* θ-Al2O3 (space group C2/m, No. 12), pair made of substitutional silicon on the aluminum site and an oxygen-site vacancy (Si(Al)–V(O)): DFT-HSE06 (remark: some electrons of Si_Al–v_O(-4) may be the host's own; Si_Al–v_O(-4) may not be converged) transition level above valence band (-1/-4) 6.49 eV, transition level below conduction band (-1/-4) 0.09 eV
* Cs3Al2Sb3 (space group P21/m), Al on Sb's site, site 2e at 0.32 0.25 0.46: DD-RSH-CAM transition level above valence band (+2/+1) 0.44 eV, transition level below conduction band (+2/+1) 1.01 eV, transition level above valence band (+1/0) 0.54 eV, transition level below conduction band (+1/0) 0.92 eV, transition level above valence band (0/-1) 1.19 eV, transition level below conduction band (0/-1) 0.27 eV
* Au2(SeO3)2(SeO4) (space group Cmc21, No. 36), oxygen-site vacancy (V(O)), position 4a, x/a = 0, y/b = 0.29, z/c = 0.81: DD-RSH-CAM (remark: further charges may be stable) transition level above valence band (+2/0) 1.66 eV, transition level below conduction band (+2/0) 2.32 eV
* BeGeP2 (space group I-42d), interstitial Ge: r²SCAN with HSE06 band edges (remark: further charges may be stable) transition level above valence band (+3/+2) 0.43 eV, transition level below conduction band (+3/+2) 1.19 eV